First-principles data

Crystal	Space group	Case	Theory	Remark	Result
F- and NH-containing amorphous Si$_3$N$_4$ after atomic rearrangement	-	one impact of a neutral 15 eV Ar atom, incident along the normal, on a line that passes 1.77 Å from H 0.7 Å above the top and 1.30 Å from N at the top, slab at 0 K	r²SCAN molecular dynamics	one trajectory, not a mean; a learned potential made the glass	final kinetic energy of the remaining atoms after 261 fs 4.69 eV; final potential energy gain after 261 fs 3.60 eV; E$_{diss}$ (damping into the surrounding solid, end of the 261 fs run) 4.59 eV
added oxygen atom in amorphous Mo$_{36}$Si$_{18}$N$_{46}$	-	in one cell, at the highest saddle of the easiest endless path, with nearby atoms Mo 1.91, Mo 1.98, Mo 2.03, Mo 2.04 Å away, without zero-point energy	r²SCAN	not checked against measurements; the glass itself settled at a saddle, which makes this unsure; a most stable site has a host atom moved to another place, and a lower one may have been missed; for H in metallic glasses such barriers are mostly above the measured ones; a learned potential made the glass	activation energy for diffusion 3.27 eV
Pd/W(100) (single adatom)	-	-	RPBE	the same calculation in r2SCAN+rVV10 missed its lab check on barriers	hopping barrier along the easiest diffusion direction 0.602 eV; hopping diffusion barrier E$_{hop}$ along the next-easiest direction after the easiest 0.648 eV
polar orthorhombic HfO$_2$	Pca2$_1$	vacancy–Sc complex (V$_{\mathrm{O}}$–Sc$_{\mathrm{Hf}}$), in its lowest form at each charge	HSE06	not checked against measurements	lowest principal value of the elastic dipole tensor for q = +1, E$_F$ = E$_{VBM}$ (positive = expansive) -5.6 eV; middle of the three eigenvalues of the elastic dipole P, charge state q = +1, Fermi level pinned at the VBM, P > 0 for expansion 2.3 eV; maximum principal elastic dipole, charge +1, E$_F$ − E$_{VBM}$ = 0 (positive for expansion) 4.4 eV
MnP-type NiSi (011) twin boundary with Co in place of Si	-	3.01 solute atoms per nm²	LDA + Landauer transport	the same calculation in r2SCAN missed its lab check on pure metals' clean boundaries; the solute hardly binds there; the solute's site lies off the boundary plane; what a magnetic solute adds depends strongly on the functional; may not be converged	RA of the spin-up channel alone 5.57 fΩ m²; spin-down channel area-specific resistance 4.67 fΩ m²
α-quartz SiO$_2$	P3$_2$21	Li–Al complex (Li$_{\mathrm{i}}$–Al$_{\mathrm{Si}}$), charge 0, atom: Al with 4 O at 1.70 to 1.77 Å and 1 Li at 2.60 Å, part of the defect	r²SCAN	-	ground-state Bader charge of Al 2.49 e
(Y, W) co-doped monoclinic HfO$_2$ (P21/c) with 12.5% Y and 6.25% W on the cation sites	-	stress-free, one quasi-random Hf26Y4W2O64 cell	r²SCAN+rVV10	not checked against measurements	bulk modulus K (VRH) 168 GPa; shear modulus G (VRH) 94 GPa
the aqueous cleavage of the Si-Si bond of Si(SiH3)2(OH)-SiH3 (a cluster model of silicon) by water (helped by NH3)	-	3 further explicit waters, etchant at 1 mol/L, direct path with no adduct	r²SCAN-D4/SMD//B3LYP-D4	this method missed its lab check	maximum Gibbs energy rise from the reactants or any minimum to a later transition state at 25 °C 56.6 kJ/mol; log10 k (Eyring, per bond, k in s⁻¹, 25 °C, 1 M etchant) 2.9
O vacancy near the interface of HfO$_2$/SiO$_2$ on Si(001)	-	0.1 Å into the amorphous SiO2 from interface 3, the second interface of SiO2 with HfO2, at a site bonded to 3 Hf	HSE06	one site in one model; shallow levels aren't counted	most stable defect charge state with the Fermi energy at the top of the silicon valence band 1 e; equilibrium charge state at E$_F$ = E$_C$ in Si 0.00 e
cubic GaP	-	interstitial B diffusion, path: the lowest for long-range travel, charge -1	r²SCAN	not checked against measurements	migration barrier E$_m$ 0.89 eV
In$_2$O$_3$ glass	-	reaction In-O + H2S → In-SH + H-O of one molecule with one In-O bond, at one 2.15 Å bond picked as typical, with the attacked In bonded to 6 O, and the leaving O to 3 In at angles of 90° and 119° to the bond	r²SCAN on r²SCAN+rVV10 geometries	the same calculation in r2SCAN+rVV10 missed its lab check on reaction energies; a learned potential made the glass; other bonds change too; the search is unsure in glasses with a metal; the molecule falls apart with no barrier	ΔE$_r$ with respect to the isolated gas molecule and the empty glass host (exothermic if < 0) 2.04 eV
unpassivated germanium (100) in the p(2×2) tilted-dimer structure	-	Ru atom (bonded to 9 C, and to Ge of the surface) of intact adsorbed RuCp2, coverage 0.78 per nm²	HSE06 ΔSCF on r²SCAN+rVV10 geometries	not checked against measurements; partly dissociated, with a bond stretched by over 18%; less sure for a transition metal in a compound	core-level Ru 3d5/2 binding-energy shift (relative to Ru bonded to 10 C in gaseous RuCp2) -0.40 eV
BaTiO$_3$-based perovskite alloy with 2 Sr on the Ba sublattice and 2 Hf on the Ti sublattice per 8 formula units	-	one quasi-random cell, stress-free, space group Cm, pseudocubic axes a ≤ b ≤ c	GGA-PBEsol	the same calculation in r2SCAN+rVV10 missed its lab check; the cell is polar, so this may be a frozen ferroelectric's response	frequency of the a-polarised soft phonon 152 cm-1; soft-mode frequency (E ∥ b) 152 cm-1; soft-mode frequency ω$_s$ in the c direction 144 cm-1; soft-mode dielectric strength normalised to the sum over all polar phonons (E ∥ a) 0.11; soft-mode fraction of the ionic dielectric constant along b 0.11; soft-mode fraction of the ionic dielectric constant along c 0.11
Zr$_2$Al$_2$O$_7$ glass	-	one H2 molecule, at one cell's bottleneck, in a ring of 3 Al, 2 Zr and 5 O atoms, centred 1.17 Å from the nearest atom of the undisturbed glass, closest contact H to O 1.74 Å, at the transition state	r²SCAN+rVV10	a learned potential made the glass; bonds of the glass change; for the intact gas, which may also react with the glass; a lower path may be missing	harmonic vibrational frequency of the guest's highest mode with the glass atoms frozen 4070 cm-1; guest harm. vib. freq. (2nd highest, glass fixed) 1340 cm-1; 3rd highest guest harmonic frequency in the frozen-host approximation 1060 cm-1; harmonic vibrational frequency of the guest's 4th highest mode with the glass atoms frozen 750 cm-1; harmonic vibrational frequency of the guest's 5th highest mode with the glass atoms frozen 500 cm-1
cubic BP	-	interstitial Co atom (Co$_{\mathrm{i}}$), charge +1, 2 unpaired electrons, no free-carrier scattering, 1e20 defects/cm³	PBEsol (partly with r²SCAN force constants) + T-matrix and Boltzmann transport	the same calculation in r2SCAN missed its lab check on dopants that give free carriers; leaves out scattering by the defect's spin or reorientation; from a small supercell, whose images affect the defect strongly	reduction in lattice thermal conductivity at 300 K 64 %; increase in thermal resistivity at 300 K 3.5 m K/kW
amorphous In-Ga oxide (In:Ga = 1:1)	-	Ga atom (with a share of the trapped electrons; neighbours O at 1.91, 1.95 and 2.02 Å; nearest metal In at 2.67 Å; 4.46 Å from the defect) at interstitial H (charge -1; as a hydroxyl; nearest metals Ga at 2.3 Å, Ga at 2.5 Å, In at 2.5 Å, In at 3.2 Å and In at 3.2 Å)	r²SCAN	such values missed their lab check; a learned potential made the glass; metals trap two of the electrons, and in HSE06 such forms are almost never as stable as charge +1; includes a lasting rearrangement of the glass	⁷¹Ga quadrupole coupling constant (C_Q) -21.4 MHz; EFG asymmetry parameter η 0.89
BN	-	recoiling B atom, hexagonal BN structure, bonded to 3 N, 192-atom cell at 0 K, at r2SCAN+rVV10's lattice, kicked along [-0.46 -0.54 1 -0.4], 46° from pointing at a bonded neighbour, on a line that passes 1.0 Å from the N atom 1.0 Å ahead, one trajectory after a recoil of 24.8 eV	r²SCAN molecular dynamics	-	ΔE$_{pot}$ at 23.2 fs (relative to the pristine crystal) 19.82 eV; ΔE$_{pot}$ at 35.21 fs (relative to the pristine crystal) 19.43 eV; ΔE$_{pot}$ at 51.33 fs (relative to the pristine crystal) 19.16 eV; ΔE$_{pot}$ at 77 fs (relative to the pristine crystal) 18.51 eV; ΔE$_{pot}$ at 116.49 fs (relative to the pristine crystal) 17.77 eV; ΔE$_{pot}$ at 173.3 fs (relative to the pristine crystal) 16.85 eV
alpha-quartz GeO2	P3121	Gd on Ge's site	r²SCAN with HSE06 band edges + a polaron self-interaction correction	such peaks were too low in GaN; this method missed its lab check on levels	luminescence peak if a centre of charge 0 captures an electron radiatively 1.85 eV
Fe on Ga's site near the interface of amorphous Al2O3 on amorphous InGa3Zn2O8	-	0.4 Å into the amorphous InGa3Zn2O8 from interface 1, at a site bonded to 4 O	r²SCAN	one site in one model; includes a wider rearrangement of the stack; not converged with the cell's size; an unsure charge correction	U_eff (q = +2) 0.47 eV; U_eff (q = +1) 0.49 eV; U_eff (q = 0) 1.22 eV
a-In–Ga–Zn–O with cation ratio In:Ga:Zn = 1:2:1	-	O atom (neighbours Ga at 1.81 Å (which has 4 O), In at 2.07 Å (4 O), In at 2.42 Å (6 O); 2.03 Å from the defect) at an O vacancy (charge +2; the missing O was bonded to 1 In and 2 Ga; nearest metals Ga at 2.0 Å, In at 2.4 Å, Ga at 3.0 Å, Ga at 3.1 Å and Ga at 3.2 Å), 1 eV broadening, energy scale calibrated to ZnO's measured peak	r²SCAN with a full core hole	not checked against measurements; a learned potential made the glass	O K-edge absorption cross section at the 1st of 4 peaks 1.11 Mb; O K-edge XAS peak cross-section (peak 2 of 4) 0.71 Mb; O K-edge NEXAFS cross section at the 3rd of 4 maxima 0.71 Mb; oxygen K-edge X-ray absorption cross section at peak 4 of 4 0.46 Mb
the reaction Si2Cl6* → 2 SiCl3* on Si-terminated NbSi2(10-12) precovered with 3.9 Si per nm²	-	1.53 nm² cell	r²SCAN+rVV10//rev-vdW-DF2	the same calculation in rev-vdW-DF2 missed its lab check on clean surfaces' barriers; the surface itself rearranges; the search may have missed a lower arrangement of the layer; DFT didn't follow the whole path	reverse activation barrier from the separately adsorbed products 2.13 eV
the reaction HI* → H* + I* on Mo(321) precovered with 6.3 I per nm²	-	1.11 nm² cell	RPBE//rev-vdW-DF2	an adsorbed state may be short-lived; the reactant is unbound in this method, so this means little	activation energy from the adsorbed reactant 0.13 eV
polar orthorhombic (Pca21) ZrO2 with La on 6.25% of the cation sites and Nb on 6.25% of the cation sites	-	(001) film at -2% biaxial strain, one quasi-random Zr28La2Nb2O64 cell, uniform polarization reversal with oxygen crossing the cation planes, through Pbcm	r²SCAN+rVV10	-	transition-state cell volume normalized per cation site 33.38 Å³; calculated bandgap energy (at the transition state) 3.64 eV
surface reaction CHCHCH(ads) + O(ads) → CHCHC(ads) + OH(ads) on Rh(100)	-	-	RPBE//rev-vdW-DF2	not checked against measurements	reaction energy at infinite separation of the adsorbed species 0.15 eV
SiO2 on Si0.75Ge0.25(001) strained to Si	-	Si dangling bond (backed by two Si and one Ge, a model of the Pb1 centre) with B in place of the Si near the interface, 1.0 Å into the Si0.75Ge0.25 from interface 1	HSE06	one site in one model	net spin polarization N↑ − N↓ in charge state 0 0.00 μ_B; distance from the B atom to its nearest bonded neighbor, Si, in the 0 charge state 2.001 Å; IAO charge of the B atom, charge state 0 -0.52 e
second transition state in the aqueous oxidation of the Si-P bond of SiH2(OH)-PH2 (a cluster model of phosphorus-doped silicon) by ClO⁻	-	3 further explicit waters, etchant at 1 mol/L, multistep oxidation; at this point: P-O forms, Si-P breaks and O-Cl breaks	B3LYP-D4/C-PCM	-	Si(central)–P(leaving) bond length 2.364 Å; absolute value of the imaginary frequency 242 cm-1
cubic Y$_2$O$_3$	-	Y-site Fe (Fe$_{\mathrm{Y}}$), in its lowest form at each charge	DD-r²SCAN	the supercell may bias an open shell's anisotropy; not checked against measurements	lowest principal value of the elastic dipole tensor for q = -1, E$_F$ = E$_{VBM}$ (positive = expansive) -6.1 eV; middle of the three eigenvalues of the elastic dipole P, charge state q = -1, Fermi level pinned at the VBM, P > 0 for expansion -4.8 eV; maximum principal elastic dipole, charge -1, E$_F$ − E$_{VBM}$ = 0 (positive for expansion) -2.8 eV
N on Si's site near the interface of pseudomorphic Si0.75Ge0.25 on Si(001)	-	7.2 Å into the Si from interface 1, at a site bonded to 4 Si	r²SCAN	one site in one model; shallow levels aren't counted	q(E$_F$ = E$_{VBM}$), Si$_{0.75}$Ge$_{0.25}$ 0.00 e; stable charge state at the CBM of Si$_{0.75}$Ge$_{0.25}$ -1 e
Mo/Pt(111) (single adatom, 1.5% biaxial tensile strain)	-	-	r²SCAN+rVV10	this method missed its lab check on metal adatoms; the slab's magnetism may be an artefact	adatom binding energy relative to the free atom (negative = bound) -4.779 eV
vacancy-compensated La-doped Pca2₁ HfO$_2$, La on 12.5% of cation sites and vacancies on 3.12% of O sites	-	clamped to the polar phase's (001) plane at -2% biaxial strain, in its own lowest orientation, one quasi-random Hf28La4O62 cell	r²SCAN+rVV10	not checked against measurements; the polar phase is strongly distorted	energy difference from the polar Pca2_1 film, E − E$_{film}$(Pca2_1) -21.9 meV per formula unit
amorphous In-Ga-Zn oxide (In:Ga:Zn = 2:3:1)	-	Zn atom (bonded to 4 O; 3.73 Å from the defect) at interstitial H (charge -1; as a hydroxyl; nearest metals Zn at 2.4 Å, Ga at 2.6 Å, In at 2.7 Å, In at 2.8 Å and Ga at 3.0 Å)	HSE06 on r²SCAN geometries	such values missed their lab check; a learned potential made the glass; it may ionize in a larger cell; metals trap two of the electrons, and in HSE06 such forms are almost never as stable as charge +1	C_Q (e²qQ/h) of ⁶⁷Zn 22.0 MHz
gaseous AlCl2(dmae)	-	name: dichloro(2-dimethylaminoethoxo)aluminium	binary-encounter-Bethe (BEB) theory on Hartree-Fock orbitals with an ωB97M-V threshold	this method missed its lab check	maximum total ionisation cross section by electron impact 21.4 Å²